[AFQMC on cohesion (with the RPA's size correction)] RbAlSiTe4 [I222]: AFQMC atomization energy per atom = 3.28 eV/atom, ratio of the correlation contribution to the total cohesive energy = 43 %